DFT results

optPBE-vdW run on Zr3TaTe8 [R-3m] (remark: doubtful: it includes the strain energy of another functional's geometry) finished: energy of formation = -0.7 eV per atom
HSE06 run on monoclinic TiLu2O5 [C2/c], neutral missing Ti atom, 32-atom cell finished: calculated widest gap near the Fermi level = 1.872 eV, net spin moment of the cell = 4 μB, largest spin moment on one atom = 0.733 μB
revTPSS run on Pb7S2Se2Te3 [C2/m], neutral Te-on-Se antisite, 42-atom cell finished: calculated widest gap near the Fermi level = 0.516 eV, calculated gap between filled and empty levels = 0.516 eV
PET-OMat-S (machine-learned potential) run on monoclinic Pt2TiCu8 [Cm] finished: bulk modulus = 158 GPa
PBEsol run on Sr3BiO6 [R-3] finished: bulk modulus = 80 GPa
r2SCAN run on tetragonal Rh3Mn2Mg [P4/mmm], Sn replacing Mg, 1 in 4 finished: lattice constant a = 3.053 Å, lattice constant c = 9.207 Å, mean distance from the doped site to its 14 nearest neighbours = 2.861 Å, change in volume per atom = 1.294 %
HSE06 run on tetragonal PbCl2F [I4/mmm] finished: volume = 33 Å³ per atom
PET-OMAD-S (machine-learned potential) run on monoclinic Ag3Cu2Pt [Cm] finished: bulk modulus = 146 GPa
HISS run on orthorhombic Pt5Cr [Cmmm], (010) surface, 11.7 Å film finished: net moment = 0.9 μB per atom
r2SCAN run on monoclinic Zn9Pt2Y3 [C2/m], neutral missing Y atom (next to 2 Pt and 14 Zn), 28-atom cell finished: mean outward shift of the defect site's first shell of neighbours = -0.034 Å, largest shift of a host atom = 0.203 Å
HSE06 run on chalcopyrite-type zinc tin antimonide, Ag replacing Sn, 1 in 8 finished: calculated gap between filled and empty levels = 0.000 eV, calculated widest gap near the Fermi level = 0.221 eV [observed: undoped ZnSnSb2 (chalcopyrite, I-42d): band gap 0.4 eV (298 K)]
r2SCAN run on orthorhombic In2RhS4 [Imma], neutral In self-interstitial, 28-atom cell finished: density of states within about 0.4 eV of the Fermi level = 0.169 states/eV per atom
HSE06 run on tetragonal SnHgCu2Te4 [I-42m], Ni replacing Sn, 1 in 4 (remark: doubtful: it includes the strain energy of another functional's geometry) finished: substitution energy = 1.2 eV
PET-OMAD-S (machine-learned potential) run on CsCl-type CsH [Pm-3m], (110) surface, 7.9 Å film finished: surface energy = 0.2 J/m²
LDA run on monoclinic ordered In0.2Al0.8P [Cm], Si replacing In, 1 in 5 finished: calculated widest gap near the Fermi level = 1.417 eV, calculated gap between filled and empty levels = 0.000 eV
r2SCAN run on CrAu3 [I4/mmm], neutral Cr vacancy, 32-atom cell finished: density of states within about 0.4 eV of the Fermi level = 0.302 states/eV per atom, spin polarisation near the Fermi level = -2.24 %, net spin moment of the cell = 4.675 μB, largest spin moment on one atom = 3.991 μB